Relaxed structures from a DFT study of a free-standing (011) film of 8 cation layers cut from polar orthorhombic (Pca21) Hf0.5Zr0.5O2; polar axis c, Hf and Zr in alternate planes, at +1.5% biaxial strain, with 1 × (OH⁻ added on the positive face and H⁺ added on the negative face) per 39 Å² cell

They can include metastable forms, forms that only their symmetry keeps from distorting, and reference structures, such as a clean host or a free molecule. Many lattices were held, and may come from another functional. Learned potentials proposed many of the starting structures, and made any amorphous part.

A film (2 H, 8 Hf, 33 O and 8 Zr atoms), relaxed in r2SCAN+rVV10:
51
Lattice="5.3268 0 0 0.0185 7.249 0 0 0 29.9" pbc="T T F"
H 2.982 5.408 7.024
O 2.611 4.999 7.806
O 3.837 7.168 9.563
O 1.268 0.024 9.661
Zr 2.488 5.56 9.675
O 4.307 2.633 10.097
O 1.716 3.48 10.063
Hf 2.591 1.599 10.156
O 3.93 5.202 11.205
Zr 5.14 7.095 11.169
Hf 0.12 3.587 11.383
O 1.246 5.53 11.527
O 0.926 1.592 11.808
O 3.392 0.893 11.878
O 4.022 3.367 13.035
Hf 2.818 5.298 13.089
O 1.349 3.682 13.312
Zr 2.427 1.819 13.403
O 4.605 6.371 13.387
O 1.915 6.947 13.92
O 3.861 1.545 14.878
Zr 5.093 3.466 14.884
Hf 0.14 7.141 15.013
O 1.151 1.822 15.12
O 3.277 4.621 15.1
O 0.607 5.148 15.69
O 4.049 6.977 16.601
Hf 2.793 1.593 16.735
Zr 2.45 5.364 16.794
O 1.383 0.004 16.88
O 4.541 2.817 16.91
O 1.904 3.309 17.386
O 3.867 5.137 18.375
Zr 5.131 7.049 18.411
Hf 0.161 3.531 18.519
O 3.292 0.984 18.691
O 1.187 5.402 18.655
O 0.642 1.525 19.176
O 3.996 3.27 20.041
Hf 2.824 5.165 20.226
O 4.534 6.46 20.381
Zr 2.435 1.691 20.455
O 1.333 3.622 20.475
O 1.866 6.897 20.878
Zr 5.008 3.305 21.83
O 3.95 1.451 21.936
Hf 0.164 7.16 21.929
O 3.449 4.592 22.105
O 1.086 1.7 22.209
O 0.633 5.267 22.801
H 1.6 5.121 22.876
